sodium beta-alumina (NaAl₁₁O₁₇) in R3m; r2SCAN meta-GGA; mean Bader basin volume (Na) 11.0 Å³; mean Bader basin volume (Al) 3.3 Å³; mean Bader basin volume (O) 14.6 Å³